HfZrO4 (Pc), W on Hf's site next to interstitial H, polar orthorhombic phase, Hf and Zr in alternate (001) planes, charge +1, C1 symmetry, local vibrational mode: the highest of 3, mainly a stretch of O-H; RPBE at r2SCAN's lattice; ν_harm 3467 cm-1
α-cristobalite SiO2(101) slab bearing 4.9 single silanols (≡Si-OH) per square nanometer of surface, band of the umbrella of CH3 bonded to Al (one mode per cell) at the reacting site after the step O-SiMe3* + AlMe2(OiPr) → O-AlMe(OiPr)* + SiMe4 (earlier: SiMe3(NMe2) binds at O-H and loses NMe2 as HNMe2), 1.6 nm² cell; r2SCAN+rVV10 (remark: such values missed their lab check in r2SCAN+rVV10; the product may have lower forms); ν̃_harm 1224 cm-1; harmonic frequency with H replaced by D 964 cm-1
ZB GaAs, vacancy–hydrogen defect pair (V_As–H_i), charge 0, Cs symmetry, local vibrational mode: the 3rd highest of 3, a bend or wag of H across its bond to Ga; HSE06 at r2SCAN's lattice (remark: the cell may be too small); harmonic frequency calculated in the 64-atom host supercell with one k-point 512 cm-1
θ-Al2O3, magnesium–nitrogen defect pair (Mg_Al–N_O), charge +1, at a 3-fold site of O, C1 symmetry, local vibrational mode: the only one, mainly a stretch of O-N; PBEsol at r2SCAN's lattice (remark: its lab check passed, but had no case like this); ν_harm 1045 cm-1
amorphous InGaZnO4 with 6.9 OH per nm², band of the bend of OH bonded to Ga and In (mixed with the bend of OH bonded to two Zn; the 3rd highest in wavenumber of 4 such; one mode per cell) at the reacting site before the step O-H* + WF6 → O-WF5* + HF, 1.2 nm² cell; r2SCAN+rVV10 (remark: such values missed their lab check in r2SCAN+rVV10; one small patch, and a learned potential made the glass); ν̃_harm 800 cm-1; harmonic frequency with H replaced by D 589 cm-1
amorphous HfO2 with a surface OH density of 6.7 nm⁻², band of the O-H stretch of OH bonded to two Hf (the higher in wavenumber of 2 such; one mode per cell) at the reacting site before the step O-H* + O-HfCl3* → (O)2HfCl2* + HCl (earlier: HfCl4 binds at O-H and loses Cl as HCl), 1.2 nm² cell; rev-vdW-DF2 (remark: such values missed their lab check in r2SCAN+rVV10; one small patch, and a learned potential made the glass); ν̃_harm 3677 cm-1
θ-TaN(0001), with a full layer of NH in the places of the next N, band of the antisymmetric Ta-N stretch of NH bonded to three Ta (the lower in wavenumber of 2 such; 17 modes per cell), 0.9 nm² cell; rev-vdW-DF2 (remark: such values missed their lab check in r2SCAN+rVV10; an idealized termination; less sure, as it couples to atoms that were held); harmonic vibrational frequency (intensity-weighted average) 446 cm-1
4H-SiC (P6_3mc), silicon–vacancy defect pair (Si_C–V_C), 4H polytype, charge +1, C1 symmetry, local vibrational mode: the highest of 2, in a phonon gap; RPBE at r2SCAN's lattice (remark: its lab check passed, but had no case like this); ν_harm 647 cm-1
p(2×2)-O on Ru(0001) at a quarter monolayer in hcp hollows, band of the symmetric In-C stretch of CH3 bonded to In (one mode per cell) at the reacting site after the step InMe3 → InMe2* + Me*, 1.0 nm² cell; rev-vdW-DF2 (remark: such values missed their lab check in r2SCAN+rVV10; the product may have lower forms); ν̃_harm 456 cm-1
β-Si3N4(0001) with 6.0 NH2/nm² and 6.0 NH/nm², band of the scissor of NH2 bonded to Hf and Si (mixed with the scissor of NH2 bonded to Hf; 4 modes per cell) at the reacting site before the step N-HfCl2(NH2)* + NH3 → N-HfCl(NH2)2* + HCl (earlier: HfCl4 binds at N-H and loses Cl as HCl, then NH3 replaces the grafted group's Cl with NH2, releasing HCl), 1.5 nm² cell; PBEsol (remark: such values missed their lab check in r2SCAN+rVV10); harmonic vibrational frequency (intensity-weighted average) 1482 cm-1
hexagonal GaN, phosphorus–gallium defect pair (P_N–Ga_i), charge +3, Cs symmetry, local vibrational mode: the 2nd highest of 3, in a phonon gap; HSE06 at r2SCAN's lattice (remark: its lab check passed, but had no case like this); ν_harm 437 cm-1
bare Mo(110), band of the C-H stretch of CH3 bonded to N (the higher in wavenumber of 2 such; 2 modes per cell) at the reacting site after the step SiMe3(NMe2) → SiMe3* + NMe2*, 1.1 nm² cell; rev-vdW-DF2 (remark: such values missed their lab check in r2SCAN+rVV10; the product may have lower forms); harmonic vibrational frequency (intensity-weighted average) 2885 cm-1